adsorbed CH2CHCH2 on Mo(110) with preadsorbed O at 10.7 atoms/nm², periodic surface cell of 1.12 square nanometres | rev-vdW-DF2 (remark: the layer rearranges into a higher form than its reference, and a lower one may exist; the layer has a lower arrangement that the search missed) | shortest bond from adsorbate C to surface Mo 2.26 Å | longest C-H bond length within the adsorbate 1.11 Å | longest C-C bond length within the adsorbate 1.48 Å